Computed values

r2SCAN+rVV10 run on PbZnSSe (P3m1, No. 156) finished: hole conductivity effective mass (directional harmonic mean) = 0.667 m0